DFT results

Within LDA, PdNi in P-6m2 (+0.75% biaxial strain in the (10-10) plane) is found to have an electronic DOS in a window of about ±0.2 eV centered on the Fermi energy of 1.986 states/eV per atom, a mean carrier speed at the Fermi energy of 2.153 10⁵ m/s, a spin polarization around the Fermi energy of -78.98 % and a maximum spin magnetic moment on a single atom of 0.792 Bohr magnetons.